1. trigonal AlGaN₂ [P3m1, no. 156]: r2SCAN (remark: signs depend on the cell's orientation) Pockels tensor component r33 1.37 pm/V, Pockels tensor component r13 -0.52 pm/V, Pockels tensor component r51 -0.34 pm/V, Pockels tensor component r22 -0.29 pm/V
2. rhombohedral TiMgF₆ [R3̄, no. 148], at 600 kelvin: r2SCAN force from third-order IFCs as % of that from second-order IFCs at classical thermal displacements 25, percentage of the inverse lifetime of heat-carrying phonons due to four-phonon collisions 31, percentage of κ_lat carried by phonon coherences 31